First-principles data

Ru–PF2 bond cleavage in adsorbed Ru(PF2), giving Ru* + PF2*, on Ru(0001) | harmonic transition-state theory on optB88-vdW//rev-vdW-DF2 (remark: the same calculation in rev-vdW-DF2 missed its lab check on barriers; the saddle has no imaginary mode on a rigid slab) | log10(kf/s⁻¹) at 200 °C 7.9 | log10(kf/s⁻¹) at 300 °C 8.7 | log10(kf/s⁻¹) at 400 °C 9.2 | log10 of the reverse rate constant in s⁻¹ at 300 °C, per site at unit coverages 7.7
dissociation of adsorbed SiHF into adsorbed SiH and F on Ir(211) | harmonic transition-state theory on optB88-vdW//rev-vdW-DF2 (remark: the same calculation in rev-vdW-DF2 missed its lab check on barriers) | log10(kf/s⁻¹) at 200 °C 1.0 | log10(kf/s⁻¹) at 300 °C 3.0 | log10(kf/s⁻¹) at 400 °C 4.4 | log10 of the reverse rate constant in s⁻¹ at 300 °C, per site at unit coverages 4.0
CH4* dissociation to CH3* + H* on CHC/Rh(111) with 4.0 CHC species/nm², 1.01 nm² cell | harmonic transition-state theory on RPBE//rev-vdW-DF2 (remark: the surface itself rearranges; the layer rearranges into a lower form than its reference) | log10(kf/s⁻¹) at 200 °C -1.0 | log10(kf/s⁻¹) at 300 °C 0.9 | log10(kf/s⁻¹) at 400 °C 2.3 | log10 of the reverse rate constant in s⁻¹ at 300 °C, per site at unit coverages 7.9 | log10 of the probability of reaction per impinging gas molecule at 300 °C, provided the layer does not block it -12.5
cyclo[CH(SiI3)CHCHCHCH](ad) → C5H5(ad) + SiI3(ad) on MoSi2(112) (tetragonal, Si-terminated, C5H5 = cyclopentadienyl) | harmonic transition-state theory on RPBE//rev-vdW-DF2 | log10(kf/s⁻¹) at 200 °C 2.9 | log10(kf/s⁻¹) at 300 °C 4.9 | log10(kf/s⁻¹) at 400 °C 6.3 | log10 of the reactive sticking probability at 300 °C -10.7
the reaction CH3CH(CH3)NC(CH3)NC(CH2)CH3* → CH3CH(CH3)NC(CH3)NC(CH2)CH2* + H* on Cu(111) | harmonic transition-state theory on rev-vdW-DF2 (remark: this method missed its lab check on barriers) | log10(kf/s⁻¹) at 200 °C 3.3 | log10(kf/s⁻¹) at 300 °C 5.0 | log10(kf/s⁻¹) at 400 °C 6.2 | log10 of the reverse rate constant in s⁻¹ at 300 °C, per site at unit coverages 7.3
the reaction MoF* → Mo* + F* on Mo(111) | harmonic transition-state theory on r²SCAN+rVV10//rev-vdW-DF2 (remark: the same calculation in rev-vdW-DF2 missed its lab check on barriers) | log10(kf/s⁻¹) at 200 °C 6.5 | log10(kf/s⁻¹) at 300 °C 7.7 | log10(kf/s⁻¹) at 400 °C 8.4 | log10 of the reverse rate constant in s⁻¹ at 300 °C, per site at unit coverages 10.9
dissociation of adsorbed Al(CH3)3F into adsorbed Al(CH3)3 and F on the Al/Ir-terminated IrAl(110) surface | harmonic transition-state theory on RPBE//rev-vdW-DF2 | log10(kf/s⁻¹) at 200 °C -3.2 | log10(kf/s⁻¹) at 300 °C -0.3 | log10(kf/s⁻¹) at 400 °C 1.8
CH2CHC* dissociation to CHCHC* + H* on Si-terminated PtSi(011) (cell axes ordered b < a < c) | harmonic transition-state theory on optB88-vdW//rev-vdW-DF2 (remark: the same calculation in rev-vdW-DF2 missed its lab check on barriers) | log10(kf/s⁻¹) at 200 °C -1.8 | log10(kf/s⁻¹) at 300 °C 0.8 | log10(kf/s⁻¹) at 400 °C 2.6 | log10 of the reverse rate constant in s⁻¹ at 300 °C, per site at unit coverages 4.1
CNH2* → CNH* + H* on the Si-terminated CoSi2(111) surface | harmonic transition-state theory on rev-vdW-DF2 (remark: this method missed its lab check on barriers) | log10(kf/s⁻¹) at 200 °C 2.5 | log10(kf/s⁻¹) at 300 °C 4.4 | log10(kf/s⁻¹) at 400 °C 5.6 | log10 of the reverse rate constant in s⁻¹ at 300 °C, per site at unit coverages 2.8
dissociation of adsorbed NH2N into adsorbed NH2 and N on Ni(111) | harmonic transition-state theory on optB88-vdW//rev-vdW-DF2 (remark: the same calculation in rev-vdW-DF2 missed its lab check on barriers) | log10(kf/s⁻¹) at 200 °C 4.0 | log10(kf/s⁻¹) at 300 °C 5.5 | log10(kf/s⁻¹) at 400 °C 6.5 | log10 of the reverse rate constant in s⁻¹ at 300 °C, per site at unit coverages -1.4
decomposition of CH2CH* to C2H2* and H* on the Sc/Si-terminated (010) surface of ScSi indexed with c < a < b | harmonic transition-state theory on RPBE//rev-vdW-DF2 | log10(kf/s⁻¹) at 200 °C -1.5 | log10(kf/s⁻¹) at 300 °C 0.8 | log10(kf/s⁻¹) at 400 °C 2.5
H transfer from adsorbed CHNH2 to the Si/Ti-terminated C54-TiSi2(131) surface (unit cell with a < b < c) to give CNH2* and H* | harmonic transition-state theory on rev-vdW-DF2 (remark: this method missed its lab check on barriers) | log10(kf/s⁻¹) at 200 °C 6.4 | log10(kf/s⁻¹) at 300 °C 7.6 | log10(kf/s⁻¹) at 400 °C 8.4 | log10 of the reverse rate constant in s⁻¹ at 300 °C, per site at unit coverages 8.5
C2* → 2 C* on the Al/Rh-terminated RhAl(110) surface | harmonic transition-state theory on optB88-vdW//rev-vdW-DF2 (remark: the same calculation in rev-vdW-DF2 missed its lab check on barriers; only an estimate, as no saddle converged) | log10(kf/s⁻¹) at 200 °C -16.6 | log10(kf/s⁻¹) at 300 °C -11.4 | log10(kf/s⁻¹) at 400 °C -7.7 | log10 of the reverse rate constant in s⁻¹ at 300 °C, per site at unit coverages 4.6
dissociation of adsorbed Ti(NH)Cl3 into adsorbed TiNCl3 and H on the N/Ti-terminated TiN(100) surface | harmonic transition-state theory on RPBE//rev-vdW-DF2 | log10(kf/s⁻¹) at 200 °C -3.7 | log10(kf/s⁻¹) at 300 °C -0.9 | log10(kf/s⁻¹) at 400 °C 1.1 | log10 of the reverse rate constant in s⁻¹ at 300 °C, per site at unit coverages 6.8
dissociation of adsorbed CH3CH(CH2)NC(CH2)N into adsorbed CH3C(CH2)NC(CH2)N and H on the Ni/Si-terminated NiSi(111) surface | harmonic transition-state theory on RPBE//rev-vdW-DF2 (remark: a much lower path may exist) | log10(kf/s⁻¹) at 200 °C 2.2 | log10(kf/s⁻¹) at 300 °C 4.2 | log10(kf/s⁻¹) at 400 °C 5.6 | log10 of the reverse rate constant in s⁻¹ at 300 °C, per site at unit coverages 5.3
nickel–ligand bond scission Ni(CH3N(CH3)CH2C(CH3)O)* → Ni* + CH3N(CH3)CH2C(CH3)O* on Al/Ni-terminated NiAl(110) | harmonic transition-state theory on optB88-vdW//rev-vdW-DF2 (remark: the same calculation in rev-vdW-DF2 missed its lab check on barriers) | log10(kf/s⁻¹) at 200 °C 1.2 | log10(kf/s⁻¹) at 300 °C 2.9 | log10(kf/s⁻¹) at 400 °C 4.2 | log10 of the reverse rate constant in s⁻¹ at 300 °C, per site at unit coverages 6.8